First-principles data

[HSE] monoclinic V3(PO4)2 [P2_1/c, #14]: mean atomic volume = 13.0 Å³/atom
[r²SCAN] orthorhombic Ac3SnS2 [Pmma, #51]: mean atomic volume = 32.7 Å³/atom
[r2SCAN+rVV10] monoclinic ordered In0.5Al0.5SiSe2S [C2, #5]: mean atomic volume = 22.9 Å³/atom
[r2SCAN+rVV10] monoclinic Ba5La3Sb6 [P2_1, #4]: mean atomic volume = 37.3 Å³/atom
[HSE] trigonal NaAgGeF6 [P-31c, #163]: mean atomic volume = 14.8 Å³/atom
[HSE] rhombohedral Ca3Ta4O13 [R3m, #160]: mean atomic volume = 14.2 Å³/atom
[vdW-DF-cx] monoclinic SiSe [C2/m, #12]: mean atomic volume = 25.1 Å³/atom
[r²SCAN] rhombohedral NiFeTe [R3m, #160]: mean atomic volume = 16.9 Å³/atom